Computed values

According to DFT (PBEsol), ZnHgF3 (R-3c) has a lowest optical phonon frequency at Γ (imaginary shown as negative) of -26.39 cm⁻¹.
At the rigid-ion Morse (force field) level, TiZrZn2O6 (R3, no. 146) shows a lowest optical phonon frequency at Γ (imaginary shown as negative) of 136.0 cm⁻¹.